1. a 4-atom Co cluster on bare rutile TiO2(110), lowest form found, unreacted with the surface: r2SCAN+rVV10 (remark: this method missed its lab check; depends on the slab's thickness) binding energy per atom relative to free atoms (positive = bound) 3.25 eV
2. α-cristobalite SiO2(101) with 4.9 single silanols per nm², band of the O-H stretch of weakly hydrogen-bonded OH bonded to Si (the higher in wavenumber of 2 such; 2 modes per cell) at the reacting site before the step O-H* + SiMe2(NMe2)2 → O-SiMe(NMe2)2* + CH4, 1.6 nm² cell: r2SCAN+rVV10 mean bond distance of the stretching bonds 0.964 Å, bond-projected interatomic force constant in Cartesian coordinates 48.9 eV/Å², hydrogen-bonded H···O separation 2.55 Å
3. amorphous Ga-Zn-O with Ga:Zn = 2:1, O atom (neighbours Ga at 1.84 Å (which has 4 O), Ga at 1.85 Å (3 O), Zn at 2.04 Å (4 O); 4.84 Å from the defect) at an O vacancy holding one H (charge 0; as H on metal; the missing O was bonded to 2 Ga and 1 Zn; nearest metals Ga at 1.6 Å, Zn at 1.8 Å, Ga at 3.0 Å, Zn at 3.3 Å and Ga at 3.4 Å): HSE06 on r2SCAN geometries (remark: not checked against measurements; a learned potential made the glass; this form is never the stable one in HSE06) A_iso(¹⁷O) -44.0 MHz, smallest-magnitude principal value of the ¹⁷O hyperfine tensor -28.6 MHz, intermediate-magnitude principal value of the ¹⁷O hyperfine tensor -29.1 MHz, principal ¹⁷O hyperfine coupling constant of largest magnitude -74.4 MHz
4. non-crystalline In–Ga–Zn oxide with [In]:[Ga]:[Zn] = 10:1:1, O atom (bonded to 3 In and 1 Zn; 3.38 Å from the defect) at an O vacancy holding one H (charge +1; as H on metal; the missing O was bonded to 4 In; nearest metals In at 2.1 Å, In at 2.1 Å, In at 2.5 Å, In at 2.9 Å and Zn at 3.7 Å): r²SCAN (remark: such values missed their lab check; a learned potential made the glass) ¹⁷O quadrupolar coupling constant C_Q -1.67 MHz, quadrupole asymmetry parameter η 0.67